Calculated properties

According to DFT (LDA), MgZr (space group R-3m, #166) has a lowest zone-center optical phonon frequency (negative if imaginary) of 110.0 cm-1.

At the DFT-PBE level, CaPbTi2O5Se (space group Amm2, #38) shows a hole conductivity effective mass (directional harmonic mean) of 0.580 m0.

At the PET-OMAD-S+D3(BJ) (machine-learned potential) level, TiSnS4 (space group P3m1) shows a G_H of 27.31 GPa, an isotropic Young's modulus in the Voigt–Reuss–Hill (VRH) scheme of 69.04 GPa, an elastic constant C11 of 142.8 GPa, an elastic constant C12 of 37.40 GPa, an elastic constant C13 of 18.13 GPa and an elastic constant C33 of 56.53 GPa.

According to DFT-r2SCAN, Cs3Ni2ZnF9 (space group P6_3/mmc, #194) has a magnetic moment of 0.27 μB per atom.

According to rev-vdW-DF2, CdI2-type FeBr2 (space group P-3m1, #164) (+1% uniaxial strain along [11-20]) has an a-axis lattice constant of 3.676 Å, a c of 6.198 Å, a crystallographic density D_x of 4.906 g cm⁻³, a ⟨d_NN⟩ of 2.598 Å, a shortest Fe–neighbor distance in the first coordination shell of 2.598 Å and a maximum first-shell bond length around iron of 2.609 Å. Experimentally, unstrained FeBr2 (C6, P-3m1) has a density of 4.636 g/cm³. Experimentally, unstrained FeBr2 (CdI2 type, P-3m1) has a = 3.74, c = 6.17 Å.

According to DFT-PBE, SiGe (space group P1, #1) has an a-axis lattice constant of 5.810 Å, a b lattice parameter of 5.943 Å, a c of 5.944 Å, a crystallographic density D_x of 4.211 g cm⁻³, a ⟨d_NN⟩ of 2.410 Å and a shortest Ge–neighbor distance in the first coordination shell of 2.426 Å.

According to PET-OMat-S (machine-learned potential), Mo6CaS8 (space group R-3) (+1.6% uniaxial strain along [0001]) has a total energy per atom referenced to zero strain of 2.178 meV per atom and a uniaxial normal stress (compression negative) of 2.265 GPa.

At the PET-OMat-S (machine-learned potential) level, Co4B3 (space group C2/c, #15) shows a volume of 8.3 Å³ per atom.